We ran r²SCAN on Sc2NiSn in P21/m and found that its average Bader volume of Sc is 12.3 Å3, its average Bader volume of Ni is 22.6 Å3 and its average Bader volume of Sn is 31.1 Å3. When Y₂FeGa₈ in P4/mmm, tetragonal is calculated with r²SCAN, the average Bader volume of Y is 15.0 Å3, the average Bader volume of Fe is 13.7 Å3 and the average Bader volume of Ga is 19.3 Å3.